- sapphire (Al2O3), La_Al-O_i pair, global-minimum configuration found for each charge state: hybrid DFT (HSE06) (remark: the supercell may bias an open shell's anisotropy; not checked against measurements) defect level E(+1/0) − Ev, hydrostatic strain with ΔV/V₀ = -1.5% 1.412 eV, defect level E(+1/0) − Ev, hydrostatic strain with ΔV/V₀ = +1.5% 1.429 eV, ε(+1/0) − E_VBM at -2% biaxial (001) strain 1.436 eV, ε(+1/0) − E_VBM at +2% biaxial (001) strain 1.201 eV, (+1/0) charge transition level above the VBM at -1% strain under uniaxial stress along [100], most favorable defect orientation 1.428 eV, (+1/0) charge transition level above the VBM at +1% strain under uniaxial stress along [100], most favorable defect orientation 1.367 eV
- 4H-SiC [No. 186], B_Si-Be_Si pair, global-minimum configuration found for each charge state: hybrid DFT (HSE06) (remark: the pair may not be bound; not checked against measurements) defect level E(-1/-2) − Ev, hydrostatic strain with ΔV/V₀ = -1.5% 1.261 eV, defect level E(-1/-2) − Ev, hydrostatic strain with ΔV/V₀ = +1.5% 1.270 eV, ε(-1/-2) − E_VBM at -2% biaxial (001) strain 1.217 eV, ε(-1/-2) − E_VBM at +2% biaxial (001) strain 1.152 eV, (-1/-2) charge transition level above the VBM at -1% strain under uniaxial stress along [100], most favorable defect orientation 1.234 eV, (-1/-2) charge transition level above the VBM at +1% strain under uniaxial stress along [100], most favorable defect orientation 1.253 eV